Compound, Space group, Functional, Electronic DOS at the Fermi energy [per eV per atom]
Au5 Ca4 Zn2, "P2/m, #10", r2SCAN, 0.38